[DFT-PBE] InGa3N4 (P3m1), -2.4% uniaxial strain along [0001]: average strain perpendicular to the loading direction = 0.539 %
[DFT (LDA)] Hf3CN2 (P-3m1), -2% uniaxial strain along [0001]: average strain perpendicular to the loading direction = 0.547 %
[DFT-PBEsol] W2MoTaN4 (P3m1), -2.4% uniaxial strain along [1-100]: average strain perpendicular to the loading direction = 0.617 %
[DFT-r2SCAN] SiO2 (P6422), +4.5% uniaxial strain along [1-100]: average strain perpendicular to the loading direction = -1.473 %
[DFT-PBEsol] SrLaGaO4 (I4mm), +1% uniaxial strain along [110]: average strain perpendicular to the loading direction = -0.265 %
[DFT-PBEsol] Pb2ZrNbO6 (P4/mmm), +3% uniaxial strain along [001]: average strain perpendicular to the loading direction = -0.684 %
[DFT-PBEsol] MgO (P4_2/mnm), +1% uniaxial strain along [001]: average strain perpendicular to the loading direction = -0.453 %
[DFT-PBE] ScInN2 (R-3m), +1.5% uniaxial strain along [0001]: average strain perpendicular to the loading direction = -0.273 %
[DFT-PBEsol] ZrWTe8 (P422), +2.4% uniaxial strain along [110]: average strain perpendicular to the loading direction = -0.470 %
[DFT-PBE] ψ-Au3In2, +1% uniaxial strain along [11-20]: average strain perpendicular to the loading direction = -0.476 %
[DFT-PBEsol] Co3NiCu (R3m), -0.8% uniaxial strain along [0001] (remark: doubtful): average strain perpendicular to the loading direction = 0.179 %
[DFT-PBE] ZrNbN2 (P4/mmm), -2% uniaxial strain along [110]: average strain perpendicular to the loading direction = 0.357 %
[DFT-PBEsol] RuIrCo (P3m1), +2% uniaxial strain along [11-20]: average strain perpendicular to the loading direction = -0.460 %
[DFT-PBE] CaTi4S8 (R-3m), -1% uniaxial strain along [11-20]: average strain perpendicular to the loading direction = 0.242 %
[DFT-PBEsol] Ge5Si7 (P3m1), +1% uniaxial strain along [1-100]: average strain perpendicular to the loading direction = -0.196 %
[DFT-PBE] Mn2FeZnC (P4/mmm), +0.8% uniaxial strain along [001]: average strain perpendicular to the loading direction = -0.244 %
[DFT-PBE] YGaN2 (P-4m2), -0.75% uniaxial strain along [001]: average strain perpendicular to the loading direction = 0.300 %
[DFT-PBEsol] GaAlO3 (R3c), +3% uniaxial strain along [0001]: average strain perpendicular to the loading direction = -0.587 %
[DFT-r2SCAN] Ti2Ru4PtAl3 (R3m), -1.5% uniaxial strain along [0001]: average strain perpendicular to the loading direction = 0.424 %
[DFT-PBEsol] ScTlMo2O8 (P-3m1), -1.2% uniaxial strain along [0001]: average strain perpendicular to the loading direction = 0.196 %
[DFT-PBE] HfZr2NbO8 (I-4), -1% uniaxial strain along [001]: average strain perpendicular to the loading direction = 0.108 %
[DFT-PBEsol] MgZnSe2 (R3m), -1.5% uniaxial strain along [0001]: average strain perpendicular to the loading direction = 0.430 %
[DFT-PBEsol] Sc2InAl2N5 (I4/mmm), -1% uniaxial strain along [001]: average strain perpendicular to the loading direction = 0.271 %
[DFT-PBEsol] GaAl3N4 (P3m1), -0.8% uniaxial strain along [0001]: average strain perpendicular to the loading direction = 0.167 %